Simulation summary

Q: What does RPBE//r²SCAN+rVV10 give for germanium (110), monolayer hydrogen-terminated (one H per top Ge atom), after 0.7 H per nm² are replaced by bromine (1.36 nm² cell) (remark: r2SCAN+rVV10 missed its lab check on level shifts)?
A: The ΔE_vac vs. the unmodified surface (referenced to the potential deep in the slab) is 0.23 eV.

Task: estimate the rev-vdW-DF2//r²SCAN+rVV10 result for the In0.5Ga0.5As(110) surface carrying 12.3 adsorbed chlorine atoms per nm², with no adsorbates beforehand (1.46 nm² cell) (remark: a rebuilt layer, which a real surface needn't reach; r2SCAN+rVV10 missed its lab check on level shifts; the alloy is an ordered stand-in).
Answer: ΔE_vac vs. the unmodified surface (referenced to the potential deep in the slab) 1.58 eV

Q: What does RPBE//r²SCAN+rVV10 give for structurally rearranged amorphous SiO2 carrying free OH groups after adsorbing 1.4 HCl molecules per square nanometer (1.45 nm² cell) (remark: a rebuilt layer, which a real surface needn't reach; one patch of a glass that a learned potential made)?
A: The ΔE_vac vs. the unmodified surface (referenced to the potential deep in the slab) is -0.03 eV.

Task: estimate the RPBE//r²SCAN+rVV10 result for a rearranged configuration of F-bearing a-HfO2 after HF adsorption at 5.0 molecules/nm² (1.20 nm² cell) (remark: a rebuilt layer, which a real surface needn't reach; one patch of a glass that a learned potential made).
Answer: ΔE_vac vs. the unmodified surface (referenced to the potential deep in the slab) -0.28 eV

Q: What does r²SCAN+rVV10 give for the fluorinated (110) face of rutile-phase GeO2 with, per square nanometer, 5.6 terminal and 5.6 bridging fluorine atoms and an additional 1.9 adsorbed HF (1.07 nm² cell) (remark: sensitive to the slab's thickness)?
A: The ΔE_vac vs. the unmodified surface (referenced to the potential deep in the slab) is 0.27 eV.

Task: estimate the r²SCAN+rVV10 result for HBr-adsorbed GaAs(110) (surface density 4.4 HBr nm⁻², no preadsorbed species) (1.35 nm² cell) (remark: this method missed its lab check on level shifts).
Answer: ΔE_vac vs. the unmodified surface (referenced to the potential deep in the slab) 0.91 eV

Q: What does rev-vdW-DF2//r²SCAN+rVV10 give for H-terminated 4H-SiC(000-1) (one H per top C) with 1.0 H per nm² replaced by Cl (0.98 nm² cell) (remark: on the hexagonally stacked one of this polytype's two terraces; r2SCAN+rVV10 missed its lab check on level shifts)?
A: The ΔE_vac vs. the unmodified surface (referenced to the potential deep in the slab) is 0.44 eV.

Q: What does rev-vdW-DF2//r²SCAN+rVV10 give for a rearranged NH2- and NH-terminated amorphous Si3N4 surface at an adsorbed HF coverage of 6.9 nm⁻² (1.16 nm² cell) (remark: a rebuilt layer, which a real surface needn't reach; one patch of a glass that a learned potential made; the starting surface has a lower form)?
A: The ΔE_vac vs. the unmodified surface (referenced to the potential deep in the slab) is 0.35 eV.

Q: What does RPBE//r²SCAN+rVV10 give for initially bare Cu2O(111), after adsorbing 9.7 HCl per nm² (1.24 nm² cell) (remark: a rebuilt layer, which a real surface needn't reach)?
A: The ΔE_vac vs. the unmodified surface (referenced to the potential deep in the slab) is 0.50 eV.

Q: What does r²SCAN+rVV10 give for hydroxylated monoclinic ZrO2(001), with 7.5 bridging OH per nm², after replacing 7.5 OH per nm² by Br (1.07 nm² cell)?
A: The ΔE_vac vs. the unmodified surface (referenced to the potential deep in the slab) is 0.98 eV.

Q: What does HSE06//r²SCAN+rVV10 give for TiO2-terminated tetragonal SrTiO3(001), initially bare, with 0.8 O per nm² each replaced by 2 Br (1.21 nm² cell)?
A: The ΔE_vac vs. the unmodified surface (referenced to the potential deep in the slab) is 0.92 eV.

Task: estimate the HSE06//r²SCAN+rVV10 result for diamond(100)-(2×1):H (one H on each dimer atom) with 2.0 HCl/nm² adsorbed (1.01 nm² cell) (remark: a rebuilt layer, which a real surface needn't reach; r2SCAN+rVV10 missed its lab check on level shifts).
Answer: ΔE_vac vs. the unmodified surface (referenced to the potential deep in the slab) 0.72 eV

Task: estimate the r²SCAN+rVV10 result for GaN(10-10), with one NH2 on each top Ga and one H on each top N, after adsorbing 1.0 HF per nm² (0.99 nm² cell).
Answer: ΔE_vac vs. the unmodified surface (referenced to the potential deep in the slab) 0.29 eV

Q: What does r²SCAN+rVV10 give for originally adsorbate-free Si(111) in the (2×2) adatom/rest-atom reconstruction, with 1.3 Cl nm⁻² added by adsorption (1.53 nm² cell) (remark: this method missed its lab check on level shifts)?
A: The ΔE_vac vs. the unmodified surface (referenced to the potential deep in the slab) is 0.17 eV.

Task: estimate the HSE06//r²SCAN+rVV10 result for initially bare monoclinic WO3(001), after adsorbing 0.9 HCl per nm² (1.08 nm² cell).
Answer: ΔE_vac vs. the unmodified surface (referenced to the potential deep in the slab) 0.20 eV

Task: estimate the HSE06//r²SCAN+rVV10 result for H-terminated Si0.5Ge0.5(100)-(2×1) (one H per dimer atom) after adsorption of 13.1 O atoms/nm² (1.23 nm² cell) (remark: a rebuilt layer, which a real surface needn't reach; one random arrangement of the alloy; r2SCAN+rVV10 missed its lab check on level shifts).
Answer: ΔE_vac vs. the unmodified surface (referenced to the potential deep in the slab) 0.48 eV

Task: estimate the rev-vdW-DF2//r²SCAN+rVV10 result for the InP(110) surface carrying 5.4 adsorbed bromine atoms per nm², with no adsorbates beforehand (1.47 nm² cell) (remark: a rebuilt layer, which a real surface needn't reach; r2SCAN+rVV10 missed its lab check on level shifts).
Answer: ΔE_vac vs. the unmodified surface (referenced to the potential deep in the slab) 1.20 eV

Q: What does RPBE//r²SCAN+rVV10 give for fluorinated anatase TiO2(101), with 5.2 terminal F and 5.2 bridging F per nm², after adsorbing 0.9 HF per nm² (1.16 nm² cell)?
A: The ΔE_vac vs. the unmodified surface (referenced to the potential deep in the slab) is -0.04 eV.

Q: What does RPBE//r²SCAN+rVV10 give for AlN(0001) with three F for every four top Al atoms, after adsorption of 2.0 HF per nm² (1.00 nm² cell) (remark: a rebuilt layer, which a real surface needn't reach; the polar slab has an unscreened field)?
A: The ΔE_vac vs. the unmodified surface (referenced to the potential deep in the slab) is 0.10 eV.

Task: estimate the RPBE//r²SCAN+rVV10 result for a rearranged form of fluorinated hexagonal La2O3(0001), with F, after adsorbing 5.0 HF per nm² (1.20 nm² cell) (remark: a rebuilt layer, which a real surface needn't reach).
Answer: ΔE_vac vs. the unmodified surface (referenced to the potential deep in the slab) -0.53 eV

Task: estimate the rev-vdW-DF2//r²SCAN+rVV10 result for initially bare bixbyite Y2O3(111), after adsorbing 3.1 HBr per nm² (1.94 nm² cell) (remark: a rebuilt layer, which a real surface needn't reach).
Answer: ΔE_vac vs. the unmodified surface (referenced to the potential deep in the slab) 0.36 eV